When an O atom (neighbours Ga at 1.85 Å (which has 4 O), Ga at 1.90 Å (5 O), In at 2.12 Å (6 O); 3.77 Å from the defect) at an O vacancy (charge +2; the missing O was bonded to 2 Ga and 1 Zn; nearest metals Zn at 2.0 Å, Ga at 2.4 Å, Ga at 3.0 Å, Zn at 3.5 Å and In at 3.6 Å) in amorphous 1:4:1 indium-gallium-zinc oxide is calculated with r²SCAN (remark: not checked against measurements; a learned potential made the glass; without the cell's charged background, about 0.2 eV higher per unit of positive charge; with the core hole its sign may differ), the initial-state O 1s binding-energy shift (relative to its element's mean in the defect-free film) is -0.47 eV and the initial-state O 1s binding-energy shift (relative to the same atom without the defect) is -1.10 eV. When a Si atom (bonded to 1 F at 1.60 Å, 1 O at 1.62 Å, 1 Si at 2.32 Å and 1 Ge at 2.37 Å; bonded to the added F; 0.5 Å into the Si0.5Ge0.5 from the Si0.5Ge0.5/SiO2 interface at the channel's lower face) at a Si dangling bond (backed by one Ge, one O and one Si) with added F (charge 0; 0.2 Å into the amorphous SiO2 from the Si0.5Ge0.5/SiO2 interface at the channel's lower face) in a stack of HfO2/SiO2/Si0.5Ge0.5(001) (channel strained to Si) is calculated with r2SCAN ΔSCF on HSE06 geometries (remark: atoms' shifts narrowly missed their lab check; one small model of the interface; the alloy is an ordered stand-in; the frozen core made Si's shifts 12% too large in test molecules), the core-level Si 2p binding-energy shift (relative to the same atom without the defect) is 0.83 eV. We ran RPBE on rescaled rev-vdW-DF2 geometries on Hf in place of one Si atom 0.4 Å below the Si-terminated ZrSi2(021) surface (axes c < a < b) (remark: the same calculation in rev-vdW-DF2 missed its lab check on pure metals) and found that its substitution energy (Hf taken from solid Hf, Si returned to solid Si) is 1.55 eV and its segregation energy (from the like site 5.3 Å deep, negative if this site is favored) is -0.62 eV. We ran PBEsol on HSE06 geometries on a substitutional Ge dopant complexed with interstitial C in C (carbon) (Fd-3m) (charge -1, spin 1/2, about Cs symmetry, nucleus: C with 4 C at 1.44 to 1.60 Å, 2.26 Å from the atom with the most spin, mean of 2 alike) and found that its isotropic ¹³C hyperfine coupling a is 30.4 MHz, its axial ¹³C hyperfine coupling b (A∥ = a + 2b) is 3.28 MHz and its net spin on the atom (in its Voronoi cell) is 0.028 electrons. When an O atom (neighbours Ga at 1.86 Å (which has 4 O), Ga at 1.90 Å (3 O), Ga at 1.92 Å (4 O); 2.38 Å from the defect) at an O vacancy holding one H (charge +1; as H on metal; the missing O was bonded to 2 Ga and 2 Zn; nearest metals Ga at 1.7 Å, Ga at 2.2 Å, Zn at 2.5 Å, Zn at 2.5 Å and Zn at 2.9 Å) in amorphous Ga-Zn oxide (Ga:Zn = 2:1) is calculated with HSE06 on r2SCAN geometries (remark: such values missed their lab check; a learned potential made the glass), the quadrupole coupling C_Q of ¹⁷O is 6.31 MHz and the field-gradient asymmetry η is 0.59. When an N atom (in C6H18N3Si; bonded to 2 C and Si; one of 3 alike) of the adsorbed product of the step N-H* + SiH(NMe2)3 → N-Si(NMe2)3* + H2 on NH2- and NH-covered beta-phase Si3N4(0001) (6.0 and 6.0 per nm², respectively) (areal coverage of 0.67 per square nanometer) is calculated with r2SCAN+rVV10 (remark: the product may have lower forms), the bond length N-C is 1.45 Å, the bond length N-Si is 1.73 Å and the height above the adsorbate-free surface's top heavy atom is 2.6 Å. We ran rev-vdW-DF2 on the reaction chd* → cyclo[CH2CHCHCHCHCH]* + H* on Mo(110) precovered with 1.7 PhEt per nm² (1.75 nm² cell, PhEt: ethylbenzene, chd: 1,3-cyclohexadiene) (remark: this method missed its lab check on clean surfaces' barriers; the layer rearranges into a higher form than its reference, and a lower one may exist; the search may have missed a lower arrangement of the layer; the clean surface's cell may differ in width) and found that its energy of the transition state less that on the clean surface, both relative to the gas is 0.49 eV. When the reaction SnCl2(g) + H* → SnHCl2* (insertion in a surface bond) at a surface Si atom on H-covered Si(111) (1.15 nm² cell) is calculated with r2SCAN+rVV10 (remark: its k-points omit Γ, so the gap may be too wide), the highest occupied level of the slab (before the step, relative to vacuum) is -5.00 eV and the lowest unoccupied level of the slab (before the step, relative to vacuum) is -3.74 eV. When C diffusion along the (11-23)[1-100] symmetric tilt grain boundary in hcp Ru is calculated with r²SCAN (remark: this method missed its lab check), the energy of the substitutional C above the most stable state of C there is 1.44 eV and the energy of the interstitial C above the most stable state of C there is 0.00 eV. When a P dopant on a Si site complexed with a P dopant on a Si site in α-quartz silicon(IV) oxide (spin-polarized, total moment 0 μB at charge state +2 and 1 μB at charge state +1) is calculated with HISS (remark: one charge is never the lowest (negative U); the pair isn't bound at some charges; such values missed their lab check), the vertical photoionization energy (electron release from charge +1) is 7.47 eV and the vertical emission energy if radiative (hole capture at charge +1) is 1.50 eV. We ran r2SCAN+rVV10 on the band of the antisymmetric Si-Cl stretch of Cl bonded to Hf and Si (mixed with the antisymmetric Hf-O stretch of O bonded to three Hf and Si; one mode per cell) at the reacting site after the step O-H* + Si2Cl6 → O-Si(SiCl3)Cl2* + HCl (SiCl3 = trichlorosilyl) on hydroxylated m-HfO2(-111) surface (OH coverage: 2.3 nm⁻² terminal, 2.3 nm⁻² bridging) (in-plane cell area of 1.3 nm²) (remark: such values missed their lab check in r2SCAN+rVV10; the product may have lower forms) and found that its harmonic wavenumber is 392 cm-1 and its harmonic wavenumber with D in place of H is 392 cm-1. We ran RPBE on diffusion of boron along a Σ7 (321)[-111] symmetrical tilt grain boundary in face-centered cubic rhodium (remark: the same calculation in r2SCAN missed its lab check) and found that its migration barrier of the interstitial B (along [-111]) is 1.01 eV and its migration barrier of the interstitial B (along [1-45]) is 1.56 eV. When PtO(MeCp) adsorbed on Pt(111) is calculated with rev-vdW-DF2 (remark: an adsorbate's ring lies on the surface, and has nearly left its metal), the shortest bond from adsorbate Pt to surface Pt is 2.56 Å, the shortest bond from adsorbate C to surface Pt is 2.09 Å, the shortest bond from adsorbate O to surface Pt is 2.00 Å, the longest C-C bond length within the adsorbate is 1.50 Å, the Pt-C bond length within the adsorbate is 2.08 Å and the Pt-O bond length within the adsorbate is 1.93 Å. When vacancy-mediated migration of Ag in Ni3Si (trinickel silicide) (Pm-3m) (substituting for Ni, as a complex with a vacant Ni site) is calculated with r²SCAN (remark: not checked against measurements; an upper bound; activation energies built on it missed their lab check), the migration barrier (in all three dimensions) is 1.30 eV and the top of the highest hop in which the guest moves (above the lowest guest-vacancy pair) is 0.52 eV. We ran a mean-field microkinetic model on rev-vdW-DF2 (worse than guessing on published processes) on thermal ALD of TiN on N/Ti-terminated TiN(100) from Ti(N(CH3)2)3Cp, then (CH3)2NNH2 (doses: 10 Pa for 2 s then 100 Pa for 10 s, with 5 s purges) (remark: this model missed its lab check; the model lacks some of a nitride's states, so a lack of growth may be false; growth from the precursor alone may be false; the model has no sink for the precursor's carbon, so any that stays limits growth; no growth of TiN; that may be false, as this functional puts deposition too far uphill) and found that its net N growth per cycle (100 °C) is 0.00 atoms/nm², its net Ti growth per cycle (100 °C) is 0.00 atoms/nm², its net N growth per cycle (200 °C) is 0.00 atoms/nm², its net Ti growth per cycle (200 °C) is 0.00 atoms/nm², its net N growth per cycle (300 °C) is 0.029 atoms/nm² and its net Ti growth per cycle (300 °C) is 0.029 atoms/nm². When a Be dopant on a Si site complexed with a S dopant on a C site in 4H-carborundum (4H polytype, charge +1, spin 1/2, on the hexagonal site of Si and the quasi-cubic site of C, about C1 symmetry, nucleus: Si with 4 C at 1.87 to 1.89 Å, 1.87 Å from the atom with the most spin, the lower in isotropic coupling's size of 2 such) is calculated with PBEsol on HSE06 geometries (remark: the isotropic part lacks core polarization), the isotropic ²⁹Si hyperfine coupling a is 12.6 MHz and the axial ²⁹Si hyperfine coupling b (A∥ = a + 2b) is 0.22 MHz.